Simulation summary

LaMn4Si2 in Cmmm | PBEsol | G-modulus 116 GPa | Young's modulus of elasticity 280 GPa
Ni3CoO6 in R-3 | r2SCAN | G-modulus 102 GPa | Young's modulus of elasticity 267 GPa